Calculations on electrons in SrZrF6 (Cmme) with HSE06 + SOC (remark: The electrons are so heavy that they may hop rather than move in bands, which the calculation assumes) yield a max. power factor/τ (T = 300 K) of 8.4 ×10¹⁰ W/(m K² s), a max. power factor/τ (T = 600 K) of 9.7 ×10¹⁰ W/(m K² s) and a max. power factor/τ (T = 900 K) of 9.7 ×10¹⁰ W/(m K² s).
Calculations on pseudolyonsite (copper(II) orthovanadate) (at a temperature of 300 K) with DFT-r2SCAN yield a lattice thermal conductivity along the a axis within a single 100 nm grain of 4.5 W/m-K, a b-axis lattice thermal conductivity of a single 100 nm grain of 4.9 W/m-K and a κ_L ∥ c (within one 100 nm grain) of 2.7 W/m-K.
Calculations on hole transport in strontium dibromide (Pnma, no. 62) with HSE06 + SOC yield a 900 K Seebeck coefficient when doped to 1e+18 carriers per cubic centimeter of 784 μV K⁻¹, a 900 K Seebeck coefficient when doped to 1e+19 carriers per cubic centimeter of 586 μV K⁻¹, a 900 K Seebeck coefficient when doped to 1e+20 carriers per cubic centimeter of 388 μV K⁻¹ and a 900 K Seebeck coefficient when doped to 1e+21 carriers per cubic centimeter of 194 μV K⁻¹.
With DFT-r2SCAN, we obtain for ZnBeS₂ (R3m, no. 160) a stiffness matrix element C11 of 151 GPa, a stiffness matrix element C12 of 53.4 GPa, a stiffness matrix element C13 of 46.1 GPa, a stiffness matrix element C33 of 184 GPa, a stiffness matrix element C44 of 42.0 GPa and a stiffness matrix element C14 of -13.7 GPa.